First-principles data

[LDA on r2SCAN+rVV10 geometries] freestanding (001)-oriented ZrO2 thin film 6 cation layers thick, cut from the ferroelectric orthorhombic Pca2_1 phase, polar c axis, 1×2 cell, 2 OH⁻ on the P+ face and 2 H⁺ on the P− face, 2 Lu_Zr + 1 V_O per 53 Å² cell, Lu in the outermost cation layer of the P+ face (remark: the same calculation in r2SCAN+rVV10 missed its lab check; the doped film is only metastable with the dopants in the middle; includes a rearrangement of a face with the dopants in the middle): E(Lu at site) − E(Lu at mid-film), negative if favorable = 0.045 eV per Lu
[one-shot HSE06 on r2SCAN+rVV10 orbitals and geometries] wurtzite AlN (10-10) slab model (space group P63mc, 6 cation layers, no substrate), 3×2, bare, 1 Lu for Al per cell (92 Å²), dopants in the cation layer just beneath the outermost one (remark: the same calculation in r2SCAN+rVV10 missed its lab check): E(Lu at site) − E(Lu at mid-film), negative if favorable = -0.244 eV per Lu
[r2SCAN+rVV10] freestanding (100)-oriented Hf0.5Zr0.5O2 thin film 6 cation layers thick, cut from the ferroelectric orthorhombic Pca2_1 phase, polar axis ∥ c, Hf–Zr alternating planes, 1×2 cell, bare, 2 Lu on Hf and 1 V_O per 51 Å² cell, dopants one cation layer beneath the surface at the lower-vacuum-level face (as found before doping) (remark: this method missed its lab check; the doped film is only metastable; includes a rearrangement of a face with the dopants in the middle): E(Lu at site) − E(Lu at mid-film), negative if favorable = -0.063 eV per Lu
[r2SCAN on r2SCAN+rVV10 geometries] a free-standing (101) film of 6 cation layers cut from tetragonal (P42/nmc) HfO2, indexed on a 3.6 × 3.6 × 5.2 Å cell, bare, doped with 2 Lu for Hf and 1 O vacancy per 45 Å² cell, dopants in the second cation layer (remark: the same calculation in r2SCAN+rVV10 missed its lab check; the doped film is only metastable; includes the doped film's leaving its phase with the dopants in the middle): E(Lu at site) − E(Lu at mid-film), negative if favorable = -0.073 eV per Lu